DFT results

When the TiB2(0001)/w-GaN(0001)/TiB2(0001) junction in short circuit with B termination of both electrodes (8 cation planes thick, AlB2-type TiB2 strained to fit the film, abrupt single-domain model, at the interface that the polarization points toward) is calculated with r2SCAN+rVV10 (remark: not checked against measurements; the electrode is strained by up to 5.2%), the areal density of contacts from the film's Ga to the electrode's B is 11.4 per nm², the shortest length of contacts from the film's Ga to the electrode's B is 2.19 Å and the mean length of contacts from the film's Ga to the electrode's B is 2.19 Å.